Calculated properties

| formula | case | functional | remark | Hf 4f7/2 binding energy shift relative to the substrate peak [eV] |
|---|---|---|---|---|
| aminated (001) surface of monoclinic HfO2 with 3.8 bridging NH2 and 3.8 bridging OH groups per nm² | surface Hf atom (bonded to 5 O, and to O of the adsorbate; 1.4 Å below the adsorbate-free surface's top heavy atom) beside reacted CoCp(CO)2 (turned into C7H7CoNO2 (with NH2 from the slab, on Hf)), 0.95 nm⁻² coverage | HSE06 ΔSCF on r2SCAN+rVV10 geometries | its lab check passed, but had no case like this; the surface is metastable, as it has a lower form; other products may be lower; less sure, as electrons probably drifted into a level that the hole pulls down; less sure for a transition metal in a compound | 0.01 |